{"formula": "H2* + F* → HF* + H* over Rh(111) at an F precoverage of 11.9 per nm²", "case": "1.01 nm² surface supercell", "xc": "rev-vdW-DF2", "remark": "not checked against measurements; an adsorbed state may be short-lived", "ΔE of reaction with adsorbates at infinite separation [eV]": -1.68}
{"formula": "N2O* → N2* + O* on Ir(111) already carrying 7.8 × 10¹⁴ CO/cm²", "case": "1.03 nm² surface supercell", "xc": "optB88-vdW//rev-vdW-DF2", "remark": "not checked against measurements; the layer rearranges into a higher form than its reference, and a lower one may exist", "ΔE of reaction with adsorbates at infinite separation [eV]": -2.08}